Calculations on TaZrMg (space group Cmme) with GGA-PBEsol yield a volume of 20 Å³/atom.
Calculations on InAuTe$_{4}$ (space group C2/m) with PET-OMat-S (machine-learned potential) (remark: without LO-TO splitting) yield a highest zone-center phonon of 172 cm-1.
With PET-OMat-S (machine-learned potential), we obtain for Ni$_{2}$RhLa$_{2}$ (space group Immm) a volume of 20 Å³/atom.
Calculations on Ag$_{2}$LaSrSb$_{2}$ (space group P$\bar{3}$m1) with r2SCAN+SOC yield a density of states within about 0.2 eV of the Fermi level of 0.356 states/eV per atom.
Calculations on TaTlF$_{6}$ (space group R$\bar{3}$m) with GGA-PBEsol yield a bulk modulus of 17 GPa.
Calculations on Ni$_{2}$VCa$_{2}$ (space group C2/m) with DFT-LDA yield a density of states within about 0.4 eV of the Fermi level of 1.031 states/eV per atom and a largest spin moment on one atom of 1.415 μB.
With GGA-PBEsol, we obtain for VCrNi8 (space group P4/m) (-2.4% biaxial strain in the (001) plane) (remark: without LO-TO splitting) a highest zone-center phonon of 297 cm-1.
With r2SCAN+rVV10, we obtain for CuZn$_{2}$Mg$_{3}$ (space group Cmmm) (lattice fixed to that of Mg$_{3}$Au$_{2}$Cu) a density of states within about 0.2 eV of the Fermi level of 0.280 states/eV per atom.
With r²SCAN, we obtain for Ag2In2Sb (space group P-3m1) a lowest optical phonon at the zone centre (negative if imaginary) of 53.38 cm⁻¹.
With PET-OMAD-S (machine-learned potential), we obtain for ZnMg$_{3}$Se$_{2}$Te$_{2}$ (space group Amm2) (remark: without LO-TO splitting) a highest zone-center phonon of 292 cm-1.
Calculations on SnSc$_{2}$CaO$_{6}$ (space group R3) with r2SCAN+D3(BJ) yield a lowest optical phonon at the zone centre (negative if imaginary) of 175.2 cm⁻¹, a mean electronic relative permittivity of 4.036, a long-wavelength refractive index (mean over directions) of 2.009 and a birefringence (extraordinary less ordinary index) of -0.065.
Calculations on Pd$_{2}$Y$_{2}$O$_{5}$ (space group P4$_{2}$/m) with GGA-PBEsol yield an elastic constant C33 of 334.0 GPa, an elastic constant C44 of 34.68 GPa, a highest zone-centre vibration of the computed cell of 609.2 cm⁻¹, a Poisson's ratio (Hill average) of 0.355, a longitudinal speed of sound in a polycrystal of 5.651 km/s and a transverse speed of sound in a polycrystal of 2.680 km/s.
Calculations on AuAgBa$_{2}$Sb$_{2}$ (space group Pc) (+0.5% strain applied along the [100] axis) with r²SCAN yield a longest distance from Sb to its first shell of neighbours of 2.783 Å and a mean transverse strain of -0.138 %.
Calculations on Zn$_{3}$MgSeTe$_{2}$S (space group Pm) with WC yield a volume of 25 Å³/atom.
With MACE-MPA-0 (machine-learned potential), we obtain for HfPt3Zr4N2 (space group Fmmm) (remark: doubtful: it relaxed to a cell whose proportions differ from the given one's by over 8%) a shear modulus (Hill average) of 45.46 GPa, a Young's modulus (Hill average) of 124.0 GPa, a Poisson's ratio (Hill average) of 0.364, a longitudinal speed of sound in a polycrystal of 4.277 km/s, a transverse speed of sound in a polycrystal of 1.979 km/s and an elastic Debye temperature of 260.4 K.
Calculations on Pt$_{2}$LaSrP$_{2}$ (space group P$\bar{3}$m1) with r²SCAN yield a formation energy of -1.4 eV/atom.
Calculations on BiAuSr$_{2}$O$_{6}$ (space group C2/m) with r²SCAN yield a shortest distance from Bi to its first shell of neighbours of 2.041 Å and a longest distance from Bi to its first shell of neighbours of 2.158 Å.
With PET-OMAD-S (machine-learned potential), we obtain for Hf3ZrCN3 (space group Pmm2) a lowest optical phonon at the zone centre (negative if imaginary) of 109.5 cm⁻¹.
Calculations on GaAgSiSe$_{4}$ (space group I$\bar{4}$) with r²SCAN (remark: doubtful) yield a hole mass (harmonic mean over directions) of 1.377 m_e.
Calculations on Co$_{2}$MnCrTa$_{2}$ (space group C2/m) with r²SCAN (remark: doubtful: the cells may be in different spin or electronic states, so their differences needn't come from the stated change) yield an energy of mixing from Ta2CrMn3 and Ta2CrCo3 in the R-3m structure of -30.84 meV/atom.
Calculations on MoVGe$_{4}$ (space group C2/m) with WC yield a calculated band gap of 0.0 eV.
Calculations on RbK3Ge2As4 (space group #8) (+1% uniaxial strain along [100]) with r²SCAN (remark: doubtful) yield a static dielectric constant of 11.
With r²SCAN, we obtain for Pb$_{5}$S$_{4}$Te (space group P3m1) a formation energy of -0.5 eV/atom.
With GGA-PBEsol, we obtain for Bi$_{2}$Sr$_{2}$S$_{5}$ (space group C2/m) a volume of 28 Å³/atom.